Task: estimate the PBE result for MnScO3 (manganese scandium oxide) (space group No. 14).
Answer: ρ 4.56 g/cm³, E_compound − E_competing phases 65 meV atom⁻¹ and energy of cohesion 6.03 eV/atom
Measurements on MnScO3 (hexagonal, LuMnO3 type, P63cm) find a density of 4.48 g/cm³ (X-ray).

Q: What does r2SCAN give for ReTeS (space group F-43m)?
A: The computed band-gap energy is 0.25 eV.

Q: What does r2SCAN give for Li2MoN2 (lithium molybdenum nitride) (space group No. 160)?
A: The magnetization M is 0.00 μ_B/atom.

Q: What does HSE06 give for CaGe3Br8 (space group No. 166)?
A: The computed band-gap energy is 2.99 eV.

Task: estimate the a study of an altermagnet's splitting in HSE06 (with r2SCAN's k-mesh correction) result for Mn2CoH7 (manganese cobalt hydride) (space group No. 44).
Answer: average altermagnetic spin splitting (HSE06) 0.222 eV

Task: estimate the PBEsol+DMFT at 600 K with J = 1 eV and a fixed double counting result for B20 MnSi (space group P213) (j: 1.0, double counting: fixed, kelvin: 600).
Answer: percentage of magnetic-ion-derived states at the poorer edge of the DMFT gap E_g, reported as 0 if E_g is zero or set by a wide band 0.0 %

Task: estimate the HSEsol result for Cs2PbF6 (cesium lead fluoride) (space group No. 38).
Answer: computed direct band gap 4.36 eV, ρ 5.57 g/cm³ and E_compound − E_competing phases 97 meV atom⁻¹

Q: What does r2SCAN give for Ge5As4 (space group No. 12)?
A: The bulk modulus B_0 is 24 GPa.